(-111) surface of monoclinic ZrO2, originally clean, then F-substituted (O replaced by 2 F, 6.8 per nm²), recoil ejection of ZrF from the surface, Zr at z_top − 2.95 Å (z_top = highest atom), ZrF kicked as one unit along the outward normal with its shared ligands, bonded to the surface via 4 Zr-O, 3 Zr-F and 1 F-Zr, A = 1.33 nm², T = 0 K | r2SCAN meta-GGA | mean Bader charge on the bonded F neighbors before the kick: -0.79 e | mean Bader charge on the bonded O neighbors before the kick: -1.32 e | mean Bader charge on the bonded Zr neighbors before the kick: 2.77 e